First-principles data

At the LDA (VWN) level, BaAu<sub>3</sub>Si in I4mm shows an electronic density of states near the Fermi level (within about 0.2 eV) of 0.431 states/eV per atom.
According to GGA-PBEsol, Ti4HfRu in P4/mmm has an electronic density of states near the Fermi level (within about 0.2 eV) of 1.168 states/eV per atom, a modulus of rigidity (Hill average) of 62.68 GPa, a VRH-averaged elastic modulus E of 163.2 GPa, a second-order elastic constant C<sub>11</sub> of 259.6 GPa, a second-order elastic constant C<sub>12</sub> of 71.66 GPa and a second-order elastic constant C<sub>13</sub> of 104.2 GPa.
At the GGA-PBEsol level, Hg<sub>2</sub>Pd<sub>3</sub> in C2/m (on the lattice of Hg2Ag3) shows an electronic density of states near the Fermi level (within about 0.2 eV) of 0.470 states/eV per atom.
At the vdW-DF3-opt1 level, Ag<sub>2</sub>CdPbS<sub>2</sub>Se<sub>2</sub> in Fmm2 shows an electronic density of states near the Fermi level (within about 0.2 eV) of 0.182 states/eV per atom.
According to r²SCAN, NiB in Cmcm (+3% shear strain between [010] and [100]) has an electronic density of states near the Fermi level (within about 0.2 eV) of 0.270 states/eV per atom, a mean Fermi speed of 4.821 10⁵ m/s, an E<sub>strain</sub> of 3.050 meV atom⁻¹ and a stress in shear of 4.127 GPa.
According to r²SCAN, AlB2-type VB2 in P6/mmm (+3% uniaxial strain along [0001]) has an electronic density of states near the Fermi level (within about 0.2 eV) of 0.420 states/eV per atom, a mean Fermi speed of 4.791 10⁵ m/s, an E<sub>strain</sub> of 9.891 meV atom⁻¹ and a σ<sub>uniaxial</sub> (tensile > 0) of 13.46 GPa.
At the HSE level, YNi2B2C in I4/mmm (+1.2% biaxial strain in the (100) plane) shows an electronic density of states near the Fermi level (within about 0.2 eV) of 0.413 states/eV per atom.
At the DFT-LDA level, TiAuIn<sub>2</sub> in P4/mmm shows an electronic density of states near the Fermi level (within about 0.2 eV) of 0.549 states/eV per atom and a mean Fermi speed of 4.265 10⁵ m/s.
At the HSE06+D3(BJ) level, La<sub>4</sub>AsPI<sub>4</sub> in C2/m shows an electronic density of states near the Fermi level (within about 0.2 eV) of 0.273 states/eV per atom.
At the HSE level, cubic BaMoO<sub>3</sub> (-1% uniaxial strain along [111]) shows an electronic density of states near the Fermi level (within about 0.2 eV) of 0.316 states/eV per atom, an E<sub>strain</sub> of 0.906 meV atom⁻¹ and a σ<sub>uniaxial</sub> (tensile > 0) of -2.313 GPa.
According to SCAN, Ba<sub>2</sub>ZrFeO<sub>6</sub> in Fm-3m has an electronic density of states near the Fermi level (within about 0.2 eV) of 0.425 states/eV per atom, a spin polarization P close to the Fermi level of -100 % and a max. atomic spin moment m<sub>s</sub> of 1.620 μB.
According to r2SCAN+D3(BJ)-ATM+SOC, ordered Ta<sub>0.5</sub>Nb<sub>1.5</sub>Au in Amm2 (on the lattice of TaMo3Au2) has an electronic density of states near the Fermi level (within about 0.2 eV) of 0.510 states/eV per atom.
At the HSE level, HfZr3Ge2N2 in P3m1 (on the lattice of HfZr3Sn2N2) shows an electronic density of states near the Fermi level (within about 0.2 eV) of 0.343 states/eV per atom.
At the HSE level, TiRu<sub>2</sub>Sb in P4/mmm shows an electronic density of states near the Fermi level (within about 0.2 eV) of 0.393 states/eV per atom and a mean Fermi speed of 4.156 10⁵ m/s.
At the r²SCAN level, TaNbN in P31m shows an electronic density of states near the Fermi level (within about 0.2 eV) of 0.349 states/eV per atom.
At the HSE level, La2TaNb3Au4 in C222 shows an electronic density of states near the Fermi level (within about 0.2 eV) of 1.009 states/eV per atom.